Calculated properties

DD-RSH-CAM gives ruthenium substituting for antimony in antimonselite (antimony triselenide) (on the 4c site with 5 Se neighbours at a mean 2.84 Å) (remark: this charge state isn't settled) a distance from the Ru atom to its nearest neighbour, Se (charge +2) of 2.29 Å, a displacement of the Ru atom from the lattice site (charge +2) of 0.48 Å, a distance from the Ru atom to its nearest neighbour, Se (charge +1) of 2.34 Å, a displacement of the Ru atom from the lattice site (charge +1) of 0.35 Å, a distance from the Ru atom to its nearest neighbour, Se (charge 0) of 2.39 Å and a displacement of the Ru atom from the lattice site (charge 0) of 0.27 Å.